Simulation summary

ordered In0.2Al0.8As0.4Sb0.6 (space group Cm), neutral antisite antimony on the arsenic sublattice (site 2 of 2), 30-atom cell, from the pure elements / optB86b-vdW (remark: doubtful: it includes the strain energy of another functional's geometry) / energy of formation 0.7 eV
Ba3Bi4O12 (space group Im-3), neutral Bi interstitial, 38-atom cell, from the pure elements / HSE06 (remark: doubtful: it includes the strain energy of another functional's geometry) / energy of formation -2.7 eV
Mg2HfSnO6 (space group R3), neutral antisite hafnium on the tin sublattice, 40-atom cell, from the pure elements / PBEsol / energy of formation -5.3 eV
CdZn2S2Se (space group R3m), neutral Zn vacancy (next to 4 S), 24-atom cell, from the pure elements / LDA / energy of formation 3.5 eV
SrNiGe3 (space group I4mm), neutral germanium monovacancy (6-fold site), 25-atom cell, from the pure elements / HSE06 (remark: doubtful: it includes the strain energy of another functional's geometry) / energy of formation 1.4 eV
SrAgIn2Sn (space group I4mm), neutral strontium monovacancy, 25-atom cell, from the pure elements / HSE06 (remark: doubtful: it includes the strain energy of another functional's geometry) / energy of formation 2.8 eV
Fr2KAgF6 (space group Fm-3m), neutral F vacancy, 30-atom cell, from the pure elements / r2SCAN+D4 / energy of formation 1.4 eV
Ga5BAs6 (space group Cm), neutral gallium monovacancy (site 4 of 5), 72-atom cell, from the pure elements / HSE06 (remark: doubtful: it includes the strain energy of another functional's geometry) / energy of formation 3.7 eV